First-principles data

HfZrTa$_2$Se$_8$, atomically thin sheet
functional: PBE
remark: doubtful
density of states within about 0.4 eV of the Fermi level: 0.404 states/eV per atom

LuNi$_2$B$_2$C (space group I4/mmm), Cu$_\text{Ni}$, doped with 10% copper
functional: PBE
remark: doubtful: the average over energy may be far from the value at the Fermi level itself, and can even change the other way
density of states within about 0.4 eV of the Fermi level: 0.420 states/eV per atom

pyrite-type FeTe2 (space group Pa-3)
functional: r²SCAN
density of states within about 0.4 eV of the Fermi level: 0.157 states/eV per atom

ZrPtGe$_2$ (space group Pmn2$_1$)
functional: PBE
density of states within about 0.4 eV of the Fermi level: 0.408 states/eV per atom

ZrTi$_2$N$_3$ (space group C2/m)
functional: PBE
density of states within about 0.4 eV of the Fermi level: 0.433 states/eV per atom

PtPdGeSi (space group P2$_1$/m)
functional: PBEsol
density of states within about 0.4 eV of the Fermi level: 0.272 states/eV per atom

ZrN (space group P6$_3$/mmc)
functional: LDA
density of states within about 0.4 eV of the Fermi level: 0.379 states/eV per atom

BaAl4 (space group I4/mmm), neutral Al vacancy (4-fold site), 25-atom cell
functional: PBE+D4
density of states within about 0.4 eV of the Fermi level: 0.329 states/eV per atom